First-principles data

MS-PBEl run on Hg₃AuSr₂ in Imm2, lattice parameters set to Sr₂AuZn₃ values finished: electronic density of states near the Fermi level (within about 0.2 eV) = 0.546 states/eV per atom
PBEsol run on CrCs₂ClBr₅ in I4mm, (001)-plane biaxial strain: +1.2% finished: electronic density of states near the Fermi level (within about 0.2 eV) = 1.077 states/eV per atom, spin polarization around the Fermi energy = 73.80 %, largest atomic spin magnetic moment = 2.094 μ_B, energy relative to the unstrained structure = 0.467 meV atom⁻¹, ⟨σ_∥⟩ (tension positive) = 0.121 GPa
r²SCAN run on TaNbN2 in Cm finished: electronic density of states near the Fermi level (within about 0.2 eV) = 0.249 states/eV per atom
PBEsol run on Ni4SiGe3 in Pm, -1.5% biaxial strain in the (010) plane finished: electronic density of states near the Fermi level (within about 0.2 eV) = 0.264 states/eV per atom, ⟨σ_∥⟩ (tension positive) = -2.338 GPa